Computed values

Task: estimate the DFT (PBEsol) result for wurtzite AlN with In on 12.5% of the cation sites and Gd on 12.5% of the cation sites (stress-free, one quasi-random Al36In6Gd6N48 cell, single domain) (remark: not checked against measurements).
Answer: elastic stiffness coefficient c11 (Voigt notation) 289 GPa, elastic stiffness coefficient c12 (Voigt notation) 127 GPa, elastic stiffness coefficient c13 (Voigt notation) 111 GPa, elastic stiffness coefficient c33 (Voigt notation) 276 GPa and elastic stiffness coefficient c44 (Voigt notation) 81 GPa

Task: estimate the rev-vdW-DF2 result for the surface reaction CH₃C(CH)N* + O* ⟶ CH₃C(C)N* + OH* on the Co(0001) slab (remark: this method missed its lab check).
Answer: activation barrier with respect to the separately adsorbed reactants 1.20 eV

Q: What does HSE06 ΔSCF on r2SCAN geometries give for the H–N complex (H$_{\mathrm{i}}$–N$_{\mathrm{i}}$) in 4H-SiC in P6$_{3}$mc (4H polytype, charge 0, on the C site with 4 Si at 1.88 to 1.90 Å, atom: Si with 1 N at 1.69 Å and 3 C at 1.84 to 1.90 Å, 1.7 Å from the defect) (remark: such values missed their lab check; the frozen core may make Si's shifts 10 to 20% too large)?
A: The silicon 2p core-electron binding energy minus its value at the same site in the defect-free lattice is -0.01 eV and the ΔE$_{B}$(Si 2p) relative to the perfect-crystal Si site average is 0.01 eV.

Q: What does PBE0-D3(BJ)//ωB97X-D3(BJ) give for the product adduct of the vapor-phase abstraction step TaCl$_{5}$ + CH$_{3}$ → TaCl$_{4}$ + CH$_{3}$Cl (S = 1/2) (remark: not checked against measurements; strong spin-orbit coupling is left out)?
A: The enthalpy at 298 K with respect to the infinitely separated reactants is -33.4 kJ/mol.

Q: What does rev-vdW-DF2 give for a 5-atom Pd cluster on monolayer MoS2 (lowest form found, unreacted with the surface) (remark: the same calculation in r2SCAN+rVV10 missed its lab check)?
A: The E$_{b}$/n relative to isolated adatoms (positive = attractive) is 0.26 eV, the dissociation energy for loss of one atom as an isolated adatom is 0.44 eV, the energy per atom relative to the bulk metal is 1.43 eV, the binding energy per atom relative to free atoms (positive = bound) is 2.59 eV and the energy to split into supported clusters of 3 and 2 atoms is 0.66 eV.

Task: estimate the r2SCAN+rVV10 on rev-vdW-DF2 geometries result for an ordered monolayer of the alcohol C18H38O (R-OH → RO* + H*, R = octadecyl, H* on a surface anion) on bare monoclinic HfO2(-111) (2.29 molecules per nm², 1 per cell) (remark: this kind of calculation missed its lab check; such changes were mostly too negative).
Answer: surface-dipole contribution to the work function change on coating (vacuum-level step, no band bending) -0.59 eV

Task: estimate the B2GP-PLYP-D3(BJ)//ωB97X-D3(BJ) result for the polar dissociation of an isolated Si(SiH$_{3}$)F molecule to Si(SiH$_{3}$)⁺ and F⁻ by electron impact (remark: not checked against measurements).
Answer: 0 K thermochemical threshold energy 10.17 eV

Task: estimate the r2SCAN+rVV10 result for a free-standing (111) film of 5 cation layers cut from cubic P-43m ZrO2 (at -6% biaxial strain, bare, held to its symmetry) (remark: not checked against measurements; keeps its phase only while its symmetry is held).
Answer: interlayer spacing between cation layers 1 and 2 (numbered from the positively polarized surface) 3.184 Å, interlayer spacing between cation layers 2 and 3 (numbered from the positively polarized surface) 3.269 Å, interlayer spacing between cation layers 3 and 4 (numbered from the positively polarized surface) 3.262 Å and interlayer spacing between cation layers 4 and 5 (numbered from the positively polarized surface) 3.259 Å

Q: What does B2GP-PLYP-D3(BJ)//ωB97X-D3(BJ) give for the gas-phase dissociation SiEt3 → SiEt2 + C2H5 (remark: not checked against measurements)?
A: The bond cleavage energy at 0 K is 2.52 eV.

Q: What does r2SCAN meta-GGA give for F_O in amorphous Ga-Zn oxide (Ga:Zn = 1:1) (q = +1, fluoride, d(F–Ga) = 1.84 Å, d(F–Zn) = 2.08 Å) (remark: a learned potential made the glass)?
A: The maximum harmonic wavenumber ν̃_max of the defect atoms, host held fixed is 480 cm⁻¹ and the q$_{Bader}$ of that F is -0.78 e.

Q: What does r2SCAN meta-GGA give for orthorhombic scandium phosphide Sc$_{3}$P in Pnma (after r2SCAN structural relaxation, unit cell with c < a < b)?
A: The areal ballistic conductance for transport normal to the (001) plane is 0.102 ×10¹⁵ S/m², the areal ballistic conductance for transport normal to the (100) plane is 0.111 ×10¹⁵ S/m², the areal ballistic conductance for transport normal to the (010) plane is 0.153 ×10¹⁵ S/m², the areal ballistic conductance for transport normal to the (110) plane is 0.130 ×10¹⁵ S/m², the areal ballistic conductance for transport normal to the (101) plane is 0.109 ×10¹⁵ S/m² and the areal ballistic conductance for transport normal to the (011) plane is 0.125 ×10¹⁵ S/m².

Q: What does r2SCAN-D4//ωB97X-D3(BJ) give for gaseous RuF2(CO) (name: carbonyldifluororuthenium) (remark: not checked against measurements)?
A: The vertical ionization energy is 9.65 eV, the adiabatic IP is 9.33 eV, the EA_vert is 2.49 eV, the adiabatic electron affinity is 2.75 eV and the negative-ion vertical detachment energy is 2.88 eV.

Q: What does r2SCAN on HSE06 geometries give for Pt at the Si position in alpha-quartz SiO$_{2}$ (charge +1, spin 1/2, about C2 symmetry, nucleus: Pt with 4 O at 1.83 to 1.89 Å, part of the defect and with the most spin) (remark: transition-metal guests' couplings missed their lab check; the ground state is unsure; much of the isotropic part may be the PAW potential's error; the orbital term is left out, and may be large; in a test radical the isotropic part was over 25% off the all-electron value)?
A: The A$_{iso}$(¹⁹⁵Pt) is -507 MHz.

Task: estimate the scalar-relativistic Hartree-Fock result for a single gas-phase pair of neutral Ge and Kr atoms (most stable electronic state found, E = 0 for the dissociated atoms) (remark: not checked against measurements).
Answer: V(r = 0.25 Å) 11654.9 eV, V(r = 0.3 Å) 7518.0 eV, V(r = 0.35 Å) 5025.0 eV, V(r = 0.4 Å) 3524.2 eV, V(r = 0.45 Å) 2516.3 eV and V(r = 0.5 Å) 1838.7 eV

Q: What does r2SCAN+rVV10//rev-vdW-DF2 give for RuSi(110) (CsCl type, Ru/Si-terminated): cyclo[CH$_{2}$CH$_{2}$CH$_{2}$CH$_{2}$CH$_{2}$]* → cyclo[CH$_{2}$CH$_{2}$CH$_{2}$CH$_{2}$CH]* + H* (remark: not checked against measurements)?
A: The energy of reaction with all species adsorbed separately is 0.65 eV.

Q: What does r2SCAN + transition-state theory give for oxygen vacancy in amorphous In–Ga–Zn–O (In:Ga:Zn = 3:2:1) (simulation cell of 174 atoms, sample ID 2) (remark: a learned potential made the glass; not checked against measurements; corrected for the glass's own relaxation)?
A: The base-10 logarithm of the defect diffusivity in cm²/s at 100 °C in the +2 charge state is -19.4, the base-10 logarithm of the defect diffusivity in cm²/s at 200 °C in the +2 charge state is -15.7, the base-10 logarithm of the defect diffusivity in cm²/s at 300 °C in the +2 charge state is -13.2 and the base-10 logarithm of the defect diffusivity in cm²/s at 400 °C in the +2 charge state is -11.5.

Q: What does RPBE ΔSCF on r2SCAN+rVV10 geometries give for a Si atom (in C4H12NSi; bonded to N and 2 C, and to 2 Mo of the surface) of reacted SiMe3(NMe2) (split into C4H12NSi (on Mo) and CH3 (on Mo)) on clean Mo(110) (adsorbed at a surface density of 0.89 × 10¹⁴ per cm²) (remark: not checked against measurements; other products may be lower)?
A: The core-level Si 2p3/2 binding-energy shift (relative to Si bonded to N and 3 C in gaseous SiMe3(NMe2), after adding the adsorbate-free surface's work function) is -1.03 eV.

Q: What does rev-vdW-DF2 give for CH$_{3}$C(C)C(C)CH adsorbed on the Ru (10$\bar{1}$1) facet?
A: The q$_{ads}$ (Bader) is -1.38 e, the work function shift on adsorption at 1 adsorbate per 0.93 nm² is -0.56 eV and the harmonic ν$_{max}$ of the adsorbate is 3015 cm⁻¹.

Task: estimate the LAK on r2SCAN geometries result for an O atom (bonded to 1 In, 1 Ga and 1 Zn at 1.79 to 2.13 Å) in a-InGaZnO$_{4}$ cooled at a rate of 270 × 10¹² K/s (quenched structure 3, no defects) (remark: such values missed their lab check; a learned potential made the glass).
Answer: nuclear quadrupole coupling constant C_Q of ¹⁷O 4.54 MHz

Q: What does r2SCAN+rVV10 give for the band of the Al-O stretch of OH bonded to two Al (mixed with the motion of the slab's own bonds; 2 modes per cell) at the reacting site after the step O-H* + O-HfCl3* → (O)2HfCl2* + HCl (earlier: HfCl4 binds at O-H and loses Cl as HCl) on hydroxylated α-Al2O3(0001), with 15.3 bridging OH per nm² (1.4 nm² cell) (remark: the product may have lower forms)?
A: The mean length of the bonds involved in the stretch is 1.814 Å and the bond-parallel Cartesian force constant k$_{∥}$ between the two bonded atoms is 11.1 eV/Å².

Task: estimate the B2GP-PLYP-D3(BJ)//ωB97X-D3(BJ) result for the reaction SnF$_{3}$(g) + e⁻ → SnF$_{2}$(g) + F⁻(g) (remark: not checked against measurements).
Answer: 0 K thermochemical threshold energy -0.88 eV

Task: estimate the a collision-limit estimate on ωB97M(2)//PBE0-D3(BJ) result for the gas-phase reaction PtMe2(cod) → PtMe2 + cod (cod: 1,5-cyclooctadiene) (remark: not checked against measurements).
Answer: log10 of an upper bound on the high-pressure rate constant in s⁻¹ at 200 °C -8.2, log10 of an upper bound on the high-pressure rate constant in s⁻¹ at 300 °C -3.2 and log10 of an upper bound on the high-pressure rate constant in s⁻¹ at 400 °C 0.2

Task: estimate the r2SCAN+rVV10 result for the reaction HfCp(NMe2)3 → C11H22HfN3* + H* (by C-H scission; HfCp(NMe2)3 = (cyclopentadienyl)tris(dimethylamido)hafnium) at a full inhibitor layer of methanethiol (bound by MeSH → CH3S* + ½ H2; 6.1 per nm²) on clean Cu(111) (simulation cell cross-section 1.48 nm²) (remark: not checked against measurements; the inhibitors move aside, over an unknown barrier).
Answer: saddle-point energy relative to the isolated reactants 1.45 eV, ΔE‡ (from the adsorbed state) 2.20 eV and increase in TS energy caused by the inhibitor, relative to the uninhibited surface, each at its best site 2.09 eV

Q: What does HSE06 (partly with r2SCAN force constants) + T-matrix and Boltzmann transport give for Mo at the Ga position in alpha-Ga$_{2}$O$_{3}$ (charge state +3, free-carrier scattering neglected, defect concentration 1 × 10²⁰ cm⁻³) (remark: the same calculation in r2SCAN missed its lab check on dopants that give free carriers; the defect's scattering is probably a little low; the change in the bonds probably reaches beyond the atoms calculated)?
A: The mode-averaged phonon-defect scattering rate at 1.5 THz with only the interatomic force constants (IFCs) perturbed is 4.4 ns⁻¹, the mode-averaged phonon-defect scattering rate at 2 THz with only the interatomic force constants (IFCs) perturbed is 19 ns⁻¹, the mode-averaged phonon-defect scattering rate at 3 THz with only the interatomic force constants (IFCs) perturbed is 130 ns⁻¹, the mode-averaged phonon-defect scattering rate at 4 THz with only the interatomic force constants (IFCs) perturbed is 120 ns⁻¹, the mode-averaged phonon-defect scattering rate at 6 THz with only the interatomic force constants (IFCs) perturbed is 130 ns⁻¹ and the mode-averaged phonon-defect scattering rate at 8 THz with only the interatomic force constants (IFCs) perturbed is 150 ns⁻¹.

Task: estimate the ωB97M-V/SMD//B3LYP-D4 result for the third transition state in the aqueous cleavage of the Ga-As bond of GaCl2(H2O)-AsH2 (a cluster model of GaAs) by HCl (3 further explicit waters, etchant at 1 mol/L, its parts already together, a path on which the metal first binds the new group; at this point: Ga-As breaks).
Answer: Wiberg bond order (WBO) of the gallium–arsenic bond to the leaving group 0.32, IAO net charge q(Ga) of the central atom 0.80 e and IAO charge on the leaving As 0.23 e

Task: estimate the optB88-vdW//rev-vdW-DF2 result for Al(CH$_{3}$CH(CH$_{2}$)CH$_{3}$)(CH$_{2}$CHCH$_{2}$)* → Al(CH$_{2}$CHCH$_{2}$)* + CH$_{3}$CH(CH$_{2}$)CH$_{3}$* on IrAl(110) (mixed Al/Ir termination) (remark: the same calculation in rev-vdW-DF2 missed its lab check).
Answer: forward activation barrier from the adsorbed reactant 0.93 eV

Task: estimate the r2SCAN meta-GGA result for a Zn atom (bonded to 3 O; to 4 O without the defect; 1.81 Å from the defect) at an O vacancy (charge 0; the missing O was bonded to 1 In and 3 Zn; nearest metals Zn at 1.6 Å, Zn at 1.8 Å, In at 1.9 Å, Zn at 3.1 Å and Zn at 3.2 Å) in amorphous In-Zn mixed oxide with a molar In-to-Zn ratio of 1:3 (remark: not checked against measurements; a learned potential made the glass; it may ionize in a larger cell; with the core hole its sign may differ).
Answer: initial-state Zn 1s core-level binding energy shift relative to the Zn average in the defect-free film 0.98 eV and Zn 1s binding energy shift in the initial-state approximation, relative to the same atom without the defect 0.60 eV

Task: estimate the r2SCAN meta-GGA result for interstitial B at the Σ3 (112)[1-10] symmetric tilt grain boundary in L12 Al3Sc (one solute per 1.64 nm² of boundary area) (remark: not checked against measurements).
Answer: segregation energy for the energetically preferred site, interstitial solute in bulk Al$_{3}$Sc as reference (negative = stable segregation) -1.20 eV

Task: estimate the B2GP-PLYP-D3(BJ)//ωB97X-D3(BJ) result for the gas-phase ion-pair formation e⁻ + CrOF → CrF⁺ + O⁻ + e⁻ (remark: not checked against measurements; spin-contaminated).
Answer: 0 K thermochemical threshold energy 11.41 eV

Q: What does PBE0-D3(BJ)//ωB97X-D3(BJ) give for the gas-phase ion-pair formation e⁻ + GaH2(NMe2) → GaH2⁺ + NMe2⁻ + e⁻ (remark: not checked against measurements)?
A: The 0 K thermochemical threshold energy is 9.94 eV.

Task: estimate the HSE06 hybrid DFT result for one H atom captured in an O vacancy in a-InGaZnO_x (In:Ga:Zn = 1:1:2) (E$_{F}$ at the CBM, chemical potentials referenced to ½O$_{2}$ and ½H$_{2}$) (remark: a learned potential made the glass; not checked against measurements).
Answer: root-mean-square deviation of the formation energy from its site average, charge +1 0.37 eV

Task: estimate the ωB97M-V//ωB97X-D3(BJ) result for the gas-phase ion-pair formation e⁻ + SiH3(CH2tBu) → SiH3⁻ + CH2tBu⁺ (rearranged) + e⁻ (remark: not checked against measurements).
Answer: 0 K thermochemical threshold energy 8.60 eV